| formula | space group | method | a [angstrom] | ρ [g/cc] | average nearest-neighbor distance [angstrom] | expt. |
|---|---|---|---|---|---|---|
| pyrochlore lutetium titanate | Fd-3m | PBEsol | 9.918 | 7.593 | 1.999 | a = 10.019 Å (cubic pyrochlore), density = 7290 kg/m³ |